Computed values

FeBa<sub>3</sub>O<sub>4</sub> (R-3c, No. 167) | mTASK | largest atomic spin magnetic moment 3.568 Bohr magnetons
PdIrBaO<sub>6</sub> (P312, No. 149) | r2SCAN | largest atomic spin magnetic moment 1.437 Bohr magnetons